compound & symmetry & theory & volume [Å³ per atom] \\
\hline
YScRh & Pnma & r²SCAN & 22 \\
C$_{16}$H$_{40}$As$_2$N$_2$Se$_6$ & P$\bar{1}$ & r2SCAN+rVV10 & 10 \\
Ni$_5$In$_3$Ge$_2$ & Cmcm & r²SCAN & 15 \\
SrLaCuGaO5 & Cc & r²SCAN & 14 \\
Cr2CoPt8 & C2/m & r²SCAN & 15 \\
La$_3$AsNS & P2$_1$/m & r2SCAN+rVV10 & 27 \\
Ba4SrCa & P2/m & r²SCAN & 59 \\
ScTa4Fe5 & P4/mmm & r²SCAN & 15 \\
FeTaMoO$_6$ & P4$_2$nm & r2SCAN+U & 11 \\
HfCo$_2$Au & P4/mmm & r²SCAN & 14 \\
MgPuF6 & C2/m & r2SCAN+U & 17 \\
K$_3$Cu$_2$PdF$_9$ & P4/mmm & r²SCAN & 14 \\
C$_9$H$_8$N$_2$O$_6$ & P$\bar{1}$ & r2SCAN+rVV10 & 9 \\
HgMn$_4$S$_8$ & P$\bar{1}$ & r2SCAN+rVV10 & 21 \\
LiAgNpCl6 & P-31c & r2SCAN+U & 25 \\
Na2Cu2NpTe4 & P-1 & r2SCAN+rVV10 & 27 \\